Calculated properties

## 4H-SiC [P63mc], O on C's site next to Ti on Si's site, in its lowest form at each charge
DD-r2SCAN results
remark: not checked against measurements
lowest principal value of the defect elastic dipole, q = +2, Fermi energy at the valence-band maximum (expansion positive): -7.2 eV
middle eigenvalue of the elastic dipole tensor, charge state +2, EF at the valence band maximum (positive for lattice expansion): 5.5 eV
maximum eigenvalue of the elastic dipole tensor Pij for q = +2 and EF = E_VBM (positive = expansive): 13.1 eV

## monoclinic HfO2 [P21/c], Lu on Hf's site next to Sn on Hf's site, in its lowest form at each charge
DD-r2SCAN results
remark: the supercell may bias an open shell's anisotropy; not checked against measurements
lowest principal value of the defect elastic dipole, q = +1, Fermi energy at the valence-band maximum (expansion positive): 1.9 eV
middle eigenvalue of the elastic dipole tensor, charge state +1, EF at the valence band maximum (positive for lattice expansion): 14.0 eV
maximum eigenvalue of the elastic dipole tensor Pij for q = +1 and EF = E_VBM (positive = expansive): 16.2 eV

## HfZrO4 [Pc], nitrogen-for-oxygen substitution complexed with a gallium-for-hafnium substitution, chemically ordered alloy, most stable configuration at every charge state
DFT-r2SCAN results
remark: the supercell may bias an open shell's anisotropy; not checked against measurements
lowest principal value of the defect elastic dipole, q = +1, Fermi energy at the valence-band maximum (expansion positive): 1.1 eV
middle eigenvalue of the elastic dipole tensor, charge state +1, EF at the valence band maximum (positive for lattice expansion): 5.1 eV
maximum eigenvalue of the elastic dipole tensor Pij for q = +1 and EF = E_VBM (positive = expansive): 7.7 eV

## low quartz (SiO2), potassium interstitial defect complexed with a gallium-for-silicon substitution, energetically preferred configuration in each charge state
DD-r2SCAN results
remark: depends on the cell's size; not checked against measurements
minimum principal component of the elastic dipole tensor for q = 0 (positive = expansive): 6.9 eV
median of the three elastic dipole tensor eigenvalues for the defect with charge 0 (positive when the crystal tends to expand): 8.6 eV
largest principal value of the elastic dipole tensor in charge state 0 (positive for lattice expansion): 16.0 eV

## sapphire (Al2O3), nitrogen-for-oxygen substitution complexed with a magnesium-for-aluminum substitution, energetically preferred configuration in each charge state
DFT-HSE06 results
remark: the supercell may bias an open shell's anisotropy; not checked against measurements
lowest principal value of the defect elastic dipole, q = -1, Fermi energy at the valence-band maximum (expansion positive): 4.3 eV
middle eigenvalue of the elastic dipole tensor, charge state -1, EF at the valence band maximum (positive for lattice expansion): 14.8 eV
maximum eigenvalue of the elastic dipole tensor Pij for q = -1 and EF = E_VBM (positive = expansive): 15.6 eV

## fluorite CaF2, germanium interstitial defect, lowest-energy state along the hop path
DFT-r2SCAN results
remark: depends on the cell's size; not checked against measurements
lowest principal value of the defect elastic dipole, q = +2, Fermi energy at the valence-band maximum (expansion positive): 12.5 eV
middle eigenvalue of the elastic dipole tensor, charge state +2, EF at the valence band maximum (positive for lattice expansion): 12.5 eV
maximum eigenvalue of the elastic dipole tensor Pij for q = +2 and EF = E_VBM (positive = expansive): 13.5 eV

## monoclinic ZrO2 [P21/c], scandium-for-zirconium substitution complexed with a chlorine-for-oxygen substitution, energetically preferred configuration in each charge state
DD-r2SCAN results
remark: not checked against measurements
minimum principal component of the elastic dipole tensor for q = 0 (positive = expansive): -2.5 eV
median of the three elastic dipole tensor eigenvalues for the defect with charge 0 (positive when the crystal tends to expand): 7.5 eV
largest principal value of the elastic dipole tensor in charge state 0 (positive for lattice expansion): 19.3 eV

## zinc-blende AlAs [F-43m], oxygen-for-arsenic substitution complexed with a beryllium-for-aluminum substitution, energetically preferred configuration in each charge state
DFT-r2SCAN results
remark: not checked against measurements
minimum principal component of the elastic dipole tensor for q = 0 (positive = expansive): -18.8 eV
median of the three elastic dipole tensor eigenvalues for the defect with charge 0 (positive when the crystal tends to expand): -18.8 eV
largest principal value of the elastic dipole tensor in charge state 0 (positive for lattice expansion): -4.4 eV

## zinc-blende GaP, gallium vacancy complexed with an yttrium-for-gallium substitution, lowest-energy state along the hop path
DFT-PBEsol results
remark: not checked against measurements
lowest principal value of the defect elastic dipole, q = -3, Fermi energy at the valence-band maximum (expansion positive): -9.3 eV
middle eigenvalue of the elastic dipole tensor, charge state -3, EF at the valence band maximum (positive for lattice expansion): 0.7 eV
maximum eigenvalue of the elastic dipole tensor Pij for q = -3 and EF = E_VBM (positive = expansive): 1.6 eV

## diamond (C), substitutional sulfur atom complexed with a substitutional sulfur atom, energetically preferred configuration in each charge state
DFT-r2SCAN results
minimum principal component of the elastic dipole tensor for q = 0 (positive = expansive): 30.9 eV
median of the three elastic dipole tensor eigenvalues for the defect with charge 0 (positive when the crystal tends to expand): 30.9 eV
largest principal value of the elastic dipole tensor in charge state 0 (positive for lattice expansion): 73.2 eV

## ZrSiO4 [I41/amd], germanium interstitial defect, lowest-energy state along the hop path
DFT-r2SCAN results
remark: depends on the cell's size; a rival form or path lies close; not checked against measurements
lowest principal value of the defect elastic dipole, q = +4, Fermi energy at the valence-band maximum (expansion positive): 20.3 eV
middle eigenvalue of the elastic dipole tensor, charge state +4, EF at the valence band maximum (positive for lattice expansion): 23.2 eV
maximum eigenvalue of the elastic dipole tensor Pij for q = +4 and EF = E_VBM (positive = expansive): 26.8 eV

## wurtzite GaN [P63mc], In on Ga's site next to interstitial Ga, in its lowest form at each charge
DFT-r2SCAN results
remark: not checked against measurements
lowest principal value of the defect elastic dipole, q = +3, Fermi energy at the valence-band maximum (expansion positive): 21.6 eV
middle eigenvalue of the elastic dipole tensor, charge state +3, EF at the valence band maximum (positive for lattice expansion): 30.9 eV
maximum eigenvalue of the elastic dipole tensor Pij for q = +3 and EF = E_VBM (positive = expansive): 33.1 eV

## HfSiO4 [I41/amd], yttrium-for-hafnium substitution complexed with a phosphorus-for-silicon substitution, energetically preferred configuration in each charge state
HSEsol results
remark: not checked against measurements
lowest principal value of the defect elastic dipole, q = -2, Fermi energy at the valence-band maximum (expansion positive): 17.0 eV
middle eigenvalue of the elastic dipole tensor, charge state -2, EF at the valence band maximum (positive for lattice expansion): 19.2 eV
maximum eigenvalue of the elastic dipole tensor Pij for q = -2 and EF = E_VBM (positive = expansive): 27.8 eV

## zinc-blende GaAs [F-43m], silver-for-gallium substitution, energetically preferred configuration in each charge state
DFT-HSE06 results
minimum principal component of the elastic dipole tensor for q = 0 (positive = expansive): 0.2 eV
median of the three elastic dipole tensor eigenvalues for the defect with charge 0 (positive when the crystal tends to expand): 0.2 eV
largest principal value of the elastic dipole tensor in charge state 0 (positive for lattice expansion): 7.4 eV

## c-BN, oxygen-for-nitrogen substitution complexed with a magnesium-for-boron substitution, energetically preferred configuration in each charge state
DFT-r2SCAN results
remark: not checked against measurements
minimum principal component of the elastic dipole tensor for q = 0 (positive = expansive): 22.3 eV
median of the three elastic dipole tensor eigenvalues for the defect with charge 0 (positive when the crystal tends to expand): 23.8 eV
largest principal value of the elastic dipole tensor in charge state 0 (positive for lattice expansion): 23.8 eV

## hexagonal La2O3, hydrogen interstitial defect complexed with a strontium-for-lanthanum substitution, energetically preferred configuration in each charge state
DD-r2SCAN results
remark: not checked against measurements
minimum principal component of the elastic dipole tensor for q = 0 (positive = expansive): 1.3 eV
median of the three elastic dipole tensor eigenvalues for the defect with charge 0 (positive when the crystal tends to expand): 4.9 eV
largest principal value of the elastic dipole tensor in charge state 0 (positive for lattice expansion): 9.0 eV

## zinc-blende InP [F-43m], interstitial N, in the lowest form on its migration path
DFT-PBEsol results
remark: a rival form or path lies close; the same calculation in r2SCAN missed its lab check
lowest principal value of the defect elastic dipole, q = +1, Fermi energy at the valence-band maximum (expansion positive): 2.1 eV
middle eigenvalue of the elastic dipole tensor, charge state +1, EF at the valence band maximum (positive for lattice expansion): 7.1 eV
maximum eigenvalue of the elastic dipole tensor Pij for q = +1 and EF = E_VBM (positive = expansive): 9.4 eV

## rhombohedral perovskite LaAlO3, cobalt-for-aluminum substitution, energetically preferred configuration in each charge state
DD-r2SCAN results
remark: rough, as the host's stress is far from linear; the supercell may bias an open shell's anisotropy; a doubtful electronic state; not checked against measurements
lowest principal value of the defect elastic dipole, q = +1, Fermi energy at the valence-band maximum (expansion positive): -1.1 eV
middle eigenvalue of the elastic dipole tensor, charge state +1, EF at the valence band maximum (positive for lattice expansion): -0.7 eV
maximum eigenvalue of the elastic dipole tensor Pij for q = +1 and EF = E_VBM (positive = expansive): -0.7 eV

## beta-Si3N4 [P63/m], titanium-for-silicon substitution complexed with a magnesium-for-silicon substitution, energetically preferred configuration in each charge state
DD-r2SCAN results
remark: not checked against measurements
lowest principal value of the defect elastic dipole, q = -2, Fermi energy at the valence-band maximum (expansion positive): 21.7 eV
middle eigenvalue of the elastic dipole tensor, charge state -2, EF at the valence band maximum (positive for lattice expansion): 25.7 eV
maximum eigenvalue of the elastic dipole tensor Pij for q = -2 and EF = E_VBM (positive = expansive): 37.6 eV

## cubic Y2O3 [Ia-3], Ge on Y's site next to a vacancy of O, in its lowest form at each charge
DFT-HSE06 results
remark: not checked against measurements
lowest principal value of the defect elastic dipole, q = -1, Fermi energy at the valence-band maximum (expansion positive): -2.1 eV
middle eigenvalue of the elastic dipole tensor, charge state -1, EF at the valence band maximum (positive for lattice expansion): -0.1 eV
maximum eigenvalue of the elastic dipole tensor Pij for q = -1 and EF = E_VBM (positive = expansive): 9.5 eV

## diamond cubic Si [Fd-3m], interstitial silicon complexed with a substitutional bismuth atom, energetically preferred configuration in each charge state
DFT-HSE06 results
lowest principal value of the defect elastic dipole, q = +1, Fermi energy at the valence-band maximum (expansion positive): 13.0 eV
middle eigenvalue of the elastic dipole tensor, charge state +1, EF at the valence band maximum (positive for lattice expansion): 15.5 eV
maximum eigenvalue of the elastic dipole tensor Pij for q = +1 and EF = E_VBM (positive = expansive): 18.7 eV

## B4 ZnO, sodium-for-zinc substitution complexed with an indium-for-zinc substitution, energetically preferred configuration in each charge state
DD-r2SCAN results
remark: not checked against measurements
minimum principal component of the elastic dipole tensor for q = 0 (positive = expansive): 8.9 eV
median of the three elastic dipole tensor eigenvalues for the defect with charge 0 (positive when the crystal tends to expand): 12.2 eV
largest principal value of the elastic dipole tensor in charge state 0 (positive for lattice expansion): 12.4 eV

## zinc-blende SiGe [F-43m], interstitial Mn, an ordered alloy, in the lowest form on its migration path
DFT-HSE06 results
remark: not checked against measurements
minimum principal component of the elastic dipole tensor for q = 0 (positive = expansive): 2.3 eV
median of the three elastic dipole tensor eigenvalues for the defect with charge 0 (positive when the crystal tends to expand): 2.3 eV
largest principal value of the elastic dipole tensor in charge state 0 (positive for lattice expansion): 4.7 eV

## wurtzite BeO [P63mc], oxygen vacancy complexed with a fluorine-for-oxygen substitution, lowest-energy state along the hop path
DFT-r2SCAN results
remark: a rival form or path lies close; not checked against measurements
lowest principal value of the defect elastic dipole, q = +1, Fermi energy at the valence-band maximum (expansion positive): -3.0 eV
middle eigenvalue of the elastic dipole tensor, charge state +1, EF at the valence band maximum (positive for lattice expansion): -1.8 eV
maximum eigenvalue of the elastic dipole tensor Pij for q = +1 and EF = E_VBM (positive = expansive): 5.6 eV

## zinc-blende ZnSe [F-43m], gold-for-zinc substitution, energetically preferred configuration in each charge state
DFT-HSE06 results
remark: not checked against measurements
lowest principal value of the defect elastic dipole, q = +1, Fermi energy at the valence-band maximum (expansion positive): 0.8 eV
middle eigenvalue of the elastic dipole tensor, charge state +1, EF at the valence band maximum (positive for lattice expansion): 1.5 eV
maximum eigenvalue of the elastic dipole tensor Pij for q = +1 and EF = E_VBM (positive = expansive): 6.4 eV

## fcc Pt, vacancy complexed with a substitutional aluminum atom, lowest-energy state along the hop path
RPBE results
remark: the same calculation in PBEsol missed its lab check
P_min, lowest principal value of the elastic dipole tensor Pij (P > 0 for expansion): -13.1 eV
middle principal value of the elastic dipole tensor Pij (positive = expands the crystal): -12.7 eV
P1 (elastic dipole principal values ordered P1 ≥ P2 ≥ P3, positive for dilatation of the crystal): -12.7 eV

## sinoite (Si2N2O), nitrogen antisite on the oxygen site complexed with a boron-for-silicon substitution, energetically preferred configuration in each charge state
DFT-HSE06 results
remark: the supercell may bias an open shell's anisotropy; not checked against measurements
lowest principal value of the defect elastic dipole, q = -1, Fermi energy at the valence-band maximum (expansion positive): -5.0 eV
middle eigenvalue of the elastic dipole tensor, charge state -1, EF at the valence band maximum (positive for lattice expansion): -4.0 eV
maximum eigenvalue of the elastic dipole tensor Pij for q = -1 and EF = E_VBM (positive = expansive): -1.4 eV

## rutile SnO2 [P42/mnm], gold-for-tin substitution, energetically preferred configuration in each charge state
DD-r2SCAN results
remark: the spin is unsure; the supercell may bias an open shell's anisotropy; not checked against measurements
lowest principal value of the defect elastic dipole, q = -1, Fermi energy at the valence-band maximum (expansion positive): 5.7 eV
middle eigenvalue of the elastic dipole tensor, charge state -1, EF at the valence band maximum (positive for lattice expansion): 8.3 eV
maximum eigenvalue of the elastic dipole tensor Pij for q = -1 and EF = E_VBM (positive = expansive): 9.2 eV

## sphalerite ZnTe, zinc vacancy, energetically preferred configuration in each charge state
DFT-r2SCAN results
remark: the spin is unsure; not checked against measurements
minimum principal component of the elastic dipole tensor for q = 0 (positive = expansive): -5.0 eV
median of the three elastic dipole tensor eigenvalues for the defect with charge 0 (positive when the crystal tends to expand): 1.2 eV
largest principal value of the elastic dipole tensor in charge state 0 (positive for lattice expansion): 2.8 eV

## α-quartz GeO2 [P3121], Hf on Ge's site next to interstitial H, in its lowest form at each charge
DFT-r2SCAN results
remark: not checked against measurements
lowest principal value of the defect elastic dipole, q = +1, Fermi energy at the valence-band maximum (expansion positive): 0.5 eV
middle eigenvalue of the elastic dipole tensor, charge state +1, EF at the valence band maximum (positive for lattice expansion): 3.4 eV
maximum eigenvalue of the elastic dipole tensor Pij for q = +1 and EF = E_VBM (positive = expansive): 6.6 eV

## CuAu-I ordered InGaAs2 [P-4m2], Ag on Ga's site, an ordered alloy, in its lowest form at each charge
DFT-HSE06 results
remark: not checked against measurements
lowest principal value of the defect elastic dipole, q = -2, Fermi energy at the valence-band maximum (expansion positive): 1.9 eV
middle eigenvalue of the elastic dipole tensor, charge state -2, EF at the valence band maximum (positive for lattice expansion): 1.9 eV
maximum eigenvalue of the elastic dipole tensor Pij for q = -2 and EF = E_VBM (positive = expansive): 5.8 eV

## MgO [Fm-3m], Li on Mg's site next to a vacancy of Mg, in the lowest form on its migration path
DFT-HSE06 results
remark: the pair may not be bound; a rival form or path lies close; not checked against measurements
lowest principal value of the defect elastic dipole, q = -3, Fermi energy at the valence-band maximum (expansion positive): 5.6 eV
middle eigenvalue of the elastic dipole tensor, charge state -3, EF at the valence band maximum (positive for lattice expansion): 8.3 eV
maximum eigenvalue of the elastic dipole tensor Pij for q = -3 and EF = E_VBM (positive = expansive): 8.3 eV